First-principles data

- HfZrSi₂O₈ [Cmm2], in the unit cell of HfZrTi₂O₈: DFT-LDA me* 0.73 mₑ